We ran r2SCAN+rVV10 on the etch step (*O)SiF3 + SF4(g) → *OSF3 + SiF4(g) (SF4 breaking the last Si-O back bond; once the site has reacted with 1 HF) on SiO₂(0001) (α-quartz, 9.7 geminal SiOH/nm²) (1.44 nm² cell) (remark: not checked against measurements; a better way to the gas may need less) and found that its desorption energy E_des of the volatile product is 0.19 eV.